compound & case & theory & remark & result \\
\hline
O vacancy near the interface of the (001) face of monoclinic HfO2 on amorphous SiO2 & a-SiO2 side, 4.6 Å from interface 2, site with 2 Si nearest neighbors & hybrid DFT (HSE06) & one site in one model & net spin moment (charge state +2) 0.00 μB; shortest distance across the vacancy, Si-Si (charge state +2) 3.81 Å \\
one C atom on free-standing monolayer h-BN with a divacancy & translocation transition state & RPBE-D3(0) on r2SCAN+rVV10 geometries & the top is a crossing of two spin states, not a saddle & net spin moment 2 μB \\
Si4O5N2 on Si(001) & Si dangling bond (backed by three Si, a model of the Pb1 centre) with B in place of the Si near the interface, 1.1 Å into the Si from interface 2 & hybrid DFT (HSE06) & one site in one model & net spin moment (charge state 0) 0.00 μB; length of the B atom's shortest bond, to Si (charge state 0) 2.012 Å; intrinsic atomic orbital (IAO) charge of the B atom (charge state 0) -0.52 e \\
near-interface N vacancy in Al2O3/Al0.25Ga0.75N(0001) & 4.0 Å into Al0.25Ga0.75N from interface 1, Ga face (0001) of Al0.25Ga0.75N against Al2O3, site bonded to 2 Al + 2 Ga & hybrid DFT (HSE06) & one site in one model & net spin moment (charge state 0) 1 μB; shortest distance across the vacancy, Al-Ga (charge state 0) 2.99 Å; largest Hirshfeld spin of one atom, on Ga (charge state 0) 0.21 μB \\
one NO molecule on free-standing monolayer h-BN with a triangular nine-atom hole (six B and three N) whose 9 rim atoms each carry one H & in its physisorption well on the way out & HSE06-D3(BJ) on r2SCAN+rVV10 geometries & - & net spin moment 1 μB; theoretical gap between the filled and empty levels at Γ (in a periodic sheet of 96 atoms) 2.64 eV \\
O-substitutional F in freestanding ML SnO & - & hybrid DFT (HSE06) & such sites, shapes and spins missed their lab check & net spin moment (charge -1) 0.0 μB; distance from the F atom to its nearest neighbour, Sn (charge -1) 2.18 Å; Bader charge of the F atom (charge -1) -0.84 e; net spin moment (charge -2) 1 μB; distance from the F atom to its nearest neighbour, Sn (charge -2) 2.19 Å; Bader charge of the F atom (charge -2) -0.84 e \\
oxygen vacancy near the interface of germanium (001) with GeO2 & a-GeO2 side, 2.5 Å from interface 2, site with 2 Ge nearest neighbors & hybrid DFT (HSE06) & one site in one model & net spin moment (charge state +1) 1 μB; shortest distance across the vacancy, Ge-Ge (charge state +1) 4.61 Å; largest Hirshfeld spin of one atom, on Ge (charge state +1) 0.55 μB \\
N dangling bond (backed by three Ga) with added H near the interface of Al2SiO5 on GaN(0001) & 1.2 Å deep in GaN, interface 2, N-face (000-1) GaN/Al2SiO5 & hybrid DFT (HSE06) & one site in one model & net spin moment (charge state +1) 1 μB; largest Hirshfeld spin of one atom, on N (charge state +1) 0.73 μB \\
an O vacancy with added H near the interface of amorphous Al2O3 on amorphous InGaZnO4 & 1.4 Å into the amorphous Al2O3 from interface 2 & hybrid DFT (HSE06) & one site in one model; the passivant doesn't stay bonded at the defect; its depth differs with its charge & net spin moment (charge state +3) 0.00 μB; length of the H atom's shortest bond, to O (charge state +3) 1.059 Å; intrinsic atomic orbital (IAO) charge of the H atom (charge state +3) 0.37 e \\
defect complex of an oxygen vacancy and an added fluorine atom near the a-Al2O3/a-In3GaZn2O8 heterointerface & in the amorphous In3GaZn2O8, 0.6 Å away from interface 2 & hybrid DFT (HSE06) & one site in one model & net spin moment (charge state +1) 0.00 μB; length of the F atom's shortest bond, to Al (charge state +1) 1.728 Å; intrinsic atomic orbital (IAO) charge of the F atom (charge state +1) -0.51 e \\
Si vacancy near the SiO2-covered polar faces of 4H-SiC & 5.8 Å into 4H-SiC from interface 1 (Si face, (0001), 4H-SiC/SiO2), site bonded to 4 C & hybrid DFT (HSE06) & one site in one model & net spin moment (charge state -1) 1 μB; shortest distance across the vacancy, C-C (charge state -1) 3.29 Å; largest Hirshfeld spin of one atom, on C (charge state -1) 0.51 μB \\
P adatom on free-standing monolayer 2H-WS2 & - & hybrid DFT (HSE06) & the same atoms are lower as another defect; such sites, shapes and spins missed their lab check & net spin moment (charge +1) 2 μB; distance from the P atom to its nearest neighbour, S (charge +1) 2.09 Å; height of the P atom above the sheet's outer atomic plane (charge +1) 2.04 Å; Bader charge of the P atom (charge +1) 0.60 e; net spin moment (charge 0) 1 μB; distance from the P atom to its nearest neighbour, S (charge 0) 2.03 Å \\